Computed values

[r2SCAN] Co2Pd2Ta3 (space group I4/mmm): E_form = -0.27 eV per atom
[r2SCAN] Ac5RuS4 (space group I4/m): E_form = -1.84 eV per atom
[r2SCAN+rVV10] Ca4I12LiNaRb2 (space group P2_1/c): cell volume per atom = 39.8 Å3/atom
[rev-vdW-DF2] As15F80P (space group P-6m2): calculated density = 3.07 g/cc, energy relative to competing phases = 0 meV/atom